Compound & Case & Method & Remark & Reaction enthalpy at 298 K [eV] \\
\hline
reaction 1/2 Al(CH3)3(g) + 1/2 [RhCl3]2(g) → Rh(s) + 1/2 AlCl3(g) + 3/2 CH3Cl(g) & - & ωB97M(2) with measured sublimation enthalpies & the same calculation in ωB97M-V missed its lab check & -3.35 \\
reaction MoBr4(g) + 2 chd(g) → Mo(s) + 2 C6H6(g) + 4 HBr(g) & chd: 1,3-cyclohexadiene & ωB97M-V with measured sublimation enthalpies & this method missed its lab check & -0.80 \\
reaction Ru(CH2CHCHCH2)(CO)3(g) + 11 O3(g) → Ru(s) + 4 CO2(g) + 3 CO(g) + 11 O2(g) + 3 H2O(g) & - & ωB97M(2) with measured sublimation enthalpies & the same calculation in ωB97M-V missed its lab check & -42.74 \\
reaction IrCp(CO)2(g) + 10 HCOOH(g) → Ir(s) + 17 CO(g) + 15/2 H2(g) + 5 H2O(g) & - & ωB97M(2) with measured sublimation enthalpies & the same calculation in ωB97M-V missed its lab check & 9.94 \\
the reaction 4/3 Al(N(CH3)2)3(g) + 1/2 [RhCl(PF3)2]2(g) → RhAl(s) + 1/3 AlCl3(g) + 2 PF3(g) + 4 CH3NCH2(g) + 2 H2(g) & - & ωB97M(2) with measured sublimation enthalpies and rev-vdW-DF2's formation energy of the solid & the same calculation in ωB97M-V missed its lab check & 3.53 \\
reaction WF$_6$(g) + 5 SiH$_3$N(CH$_3$)$_2$(g) → WSi$_2$(s) + 5 HN(CH$_3$)$_2$(g) + 3 SiF$_2$(g) + 5 H$_2$(g), per WF$_6$ consumed & - & ωB97M-V with measured sublimation enthalpies and rev-vdW-DF2's formation energy of the solid & this method missed its lab check & -1.36 \\
the reaction 3/2 [RhCl3]2(g) + 17/6 Si3H8(g) → Rh3Si4(s) + 9/2 SiCl2(g) + 34/3 H2(g) & - & CCSD(T) with measured sublimation enthalpies and rev-vdW-DF2's formation energy of the solid & - & -14.35 \\
reaction 3 Ir(EtCp)(cod)(g) + 5 SiH3CH3(g) → Ir3Si5(s) + 3 cyclo[C(CHCH3)CHCHCHCH](g) + 3 CHCCCH(g) + 17/2 C2H2(g) + 23 H2(g) & cod: 1,5-cyclooctadiene & ωB97M-V with measured sublimation enthalpies and rev-vdW-DF2's formation energy of the solid & this method missed its lab check & 34.65 \\